Computed values

According to DFT (r2SCAN), intermetallic TaPtGa [P6_3/mmc, no. 194] has a bandwidth of hyperbolic dispersion of 0.00 eV and an average interband dielectric loss factor ε″ over the 800–2500 nm band of 28. At the DFT (r2SCAN) level, Ni8GaP2 (nickel gallium phosphide) [P-1, no. 2] shows a bandwidth of hyperbolic dispersion of 0.00 eV and an average interband dielectric loss factor ε″ over the 800–2500 nm band of 43. According to DFT (r2SCAN), BaCu4Al2 [I4/mcm] has a bandwidth of hyperbolic dispersion of 0.00 eV and an average interband dielectric loss factor ε″ over the 800–2500 nm band of 33. According to DFT (r2SCAN), PtAuSb (platinum gold antimonide) [C2/m, no. 12] has a bandwidth of hyperbolic dispersion of 0.00 eV and an average interband dielectric loss factor ε″ over the 800–2500 nm band of 54. According to DFT (r2SCAN), intermetallic MnFe2 [I4_1/amd, no. 141] has a bandwidth of hyperbolic dispersion of 0.00 eV and an average interband dielectric loss factor ε″ over the 800–2500 nm band of 61. According to DFT (r2SCAN), Ca2NiIr3Si4 (calcium nickel iridium silicide) [P-4m2, no. 115] has a bandwidth of hyperbolic dispersion of 0.00 eV and an average interband dielectric loss factor ε″ over the 800–2500 nm band of 49. At the DFT (r2SCAN) level, intermetallic NbNi5Cu2 [I4/mmm, no. 139] shows a bandwidth of hyperbolic dispersion of 0.00 eV and an average interband dielectric loss factor ε″ over the 800–2500 nm band of 53. According to DFT (r2SCAN), Ca2Pd5Zn2Sb (calcium palladium zinc antimonide) [P4/mbm, no. 127] has a bandwidth of hyperbolic dispersion of 0.00 eV and an average interband dielectric loss factor ε″ over the 800–2500 nm band of 37. According to DFT (r2SCAN), Ni2GaGe2 (nickel gallium germanide) [Pmmn, no. 59] has a bandwidth of hyperbolic dispersion of 0.00 eV and an average interband dielectric loss factor ε″ over the 800–2500 nm band of 37. At the DFT (r2SCAN) level, Sc2CoIn8 [P4/mmm] shows a bandwidth of hyperbolic dispersion of 0.00 eV and an average interband dielectric loss factor ε″ over the 800–2500 nm band of 41. According to DFT (r2SCAN), La3CuZn2 [Cmmm] has a bandwidth of hyperbolic dispersion of 0.00 eV and an average interband dielectric loss factor ε″ over the 800–2500 nm band of 31. At the r²SCAN+rVV10 level, AgAu2GaTe4 (silver gold gallium telluride) [I-42m, no. 121] shows a bandwidth of hyperbolic dispersion of 0.00 eV and an average interband dielectric loss factor ε″ over the 800–2500 nm band of 14.